DFT results

Within r2SCAN meta-GGA, Ba3LaRu2O9 (P63/mmc) (remark: has imaginary modes) is found to have a most imaginary phonon frequency of -45 cm-1 and a frequency of the highest phonon mode of 778 cm-1. Within r2SCAN meta-GGA, cubic antiperovskite Mg3AsN (remark: has imaginary modes) is found to have a most imaginary phonon frequency of -49 cm-1, a frequency of the highest phonon mode of 630 cm-1 and a highest long-wavelength LO phonon frequency ω_LO of 629 cm-1. Within r2SCAN meta-GGA, Ta8CN7 (Fm-3m, no. 225) (remark: has imaginary modes) is found to have a most imaginary phonon frequency of -224 cm-1 and a frequency of the highest phonon mode of 717 cm-1. Within r2SCAN meta-GGA, zavaritskite (bismuth oxyfluoride) (remark: has imaginary modes) is found to have a most imaginary phonon frequency of -54 cm-1, a frequency of the highest phonon mode of 585 cm-1 and a highest long-wavelength LO phonon frequency ω_LO of 585 cm-1. Within r2SCAN meta-GGA, K3AlF6 (Fm-3m) (remark: has imaginary modes) is found to have a most imaginary phonon frequency of -83 cm-1, a frequency of the highest phonon mode of 668 cm-1 and a highest long-wavelength LO phonon frequency ω_LO of 668 cm-1. MnPtO4 (I41md, no. 109) was studied in r2SCAN+U (remark: has imaginary modes), where its most imaginary phonon frequency equals -104 cm-1. Within r2SCAN meta-GGA, SrCa6O(PO4)4 (R-3m) (remark: has imaginary modes) is found to have a most imaginary phonon frequency of -74 cm-1, a frequency of the highest phonon mode of 1147 cm-1 and a highest long-wavelength LO phonon frequency ω_LO of 1147 cm-1. Within r2SCAN meta-GGA, YAuSi (P63/mmc, no. 194) (remark: has imaginary modes) is found to have a most imaginary phonon frequency of -19 cm-1 and a frequency of the highest phonon mode of 366 cm-1. Within r2SCAN meta-GGA, monoclinic indium germanate (remark: has imaginary modes) is found to have a most imaginary phonon frequency of -48 cm-1, a frequency of the highest phonon mode of 1062 cm-1 and a highest long-wavelength LO phonon frequency ω_LO of 1061 cm-1. CaIn2As2O7 (R32, no. 155) was studied in r2SCAN meta-GGA (remark: has imaginary modes), where its most imaginary phonon frequency equals -56 cm-1, its frequency of the highest phonon mode equals 887 cm-1 and its highest long-wavelength LO phonon frequency ω_LO equals 887 cm-1. CaMnF6 (C2/m, no. 12) was studied in r2SCAN+U (remark: has imaginary modes), where its most imaginary phonon frequency equals -38 cm-1, its frequency of the highest phonon mode equals 710 cm-1 and its highest long-wavelength LO phonon frequency ω_LO equals 707 cm-1. barium magnesium orthosilicate (P63, no. 173) was studied in r2SCAN meta-GGA (remark: has imaginary modes), where its most imaginary phonon frequency equals -24 cm-1, its frequency of the highest phonon mode equals 997 cm-1 and its highest long-wavelength LO phonon frequency ω_LO equals 997 cm-1. CsMn2P2 (I4/mmm, no. 139) was studied in r2SCAN meta-GGA (remark: has imaginary modes), where its most imaginary phonon frequency equals -26 cm-1 and its frequency of the highest phonon mode equals 329 cm-1. GeAs4Se7 (P-3m1, no. 164) was studied in r2SCAN+rVV10 (remark: has imaginary modes), where its most imaginary phonon frequency equals -59 cm-1 and its frequency of the highest phonon mode equals 251 cm-1. Within r2SCAN+rVV10, Sb4SiTe7 (P-3m1, no. 164) (remark: has imaginary modes) is found to have a most imaginary phonon frequency of -18 cm-1. Ca3NbO6 (R-3, no. 148) was studied in r2SCAN meta-GGA (remark: has imaginary modes), where its most imaginary phonon frequency equals -115 cm-1.